DFT results

We ran r2SCAN+D3(BJ) on VSn2TaTe5Se3 (space group Pm, monoclinic) and found that its crystallographic density Dx is 6.646 g/cc, its average nearest-neighbor distance is 2.666 Å, its a-axis lattice constant is 7.076 Å, its unit-cell parameter b is 3.714 Å, its unit cell dimension c is 12.78 Å and its lattice parameter β (conventional cell) is 90.08 °. We ran HSE06 hybrid DFT on rhombohedral InSe and found that its theoretical largest gap near EF is 1.152 eV and its theoretical energy gap between occupied and unoccupied states is 1.152 eV. When it is measured, the band gap is 1.32 eV (rhombohedral, indirect).